Computed values

- BaRhPdInPb (P4/nmm): r²SCAN total magnetic moment per atom 0.00 μB/atom
- CrSc$_{7}$O$_{12}$ (C2/c): HSE06 (remark: the magnetic order is undecided) total magnetic moment per atom 0.15 μB/atom
- SnO(SO4) (Pnna), (210) surface: r²SCAN (remark: may be polar) surface energy per unit area 0.78 J m⁻²
- cobalt dioxide (Fd-3m): r²SCAN density ρ 4.98 g/cm^3, cohesion energy 4.44 eV per atom, N(E$_{F}$) 0.66 per eV per atom
- Zr$_{4}$SrN$_{5}$ (R-3m): PBEsol V/N 12.7 Å³/atom
- Na4CuAgBi2 (C2/m), neutral Ag vacancy, Ag-rich: r2SCAN+rVV10 formation enthalpy 0.85 eV
- PtCs$_{2}$Te$_{2}$S (P-1): r²SCAN E$_{form}$ -0.93 eV per atom
- CdZn3O4 (Pmn21), (110) surface: r2SCAN+rVV10 surface energy per unit area 1.26 J m⁻²
- Al$_{3}$O$_{5}$H (P-1): HSE06 theoretical smallest direct gap 7.47 eV
- NiGeO$_{2}$ (P1), (1 0 1) face: r2SCAN+U surface energy per unit area 0.48 J m⁻²
- Zn$_{2}$MgGe$_{6}$As$_{8}$ (P4$_{3}$32): r²SCAN bulk modulus K 50 GPa
- U$_{2}$NaN$_{3}$ (P6$_{3}$/mmc): r²SCAN total magnetic moment per atom 0.00 μB/atom